First-principles data

Compound	Case	Theory	Remark	Change in the mean electrostatic potential at GaS's atoms relative to the polar layer's [V]
monolayer GaS on a polar monolayer of CuGaP2Se6	√3×√3 on 1×1 cells, rotated by 30°, the polar layer strained to fit, as the polar layer's dipole switches from away from GaS to toward it	rev-vdW-DF2 with spin-orbit coupling	not checked against measurements	0.251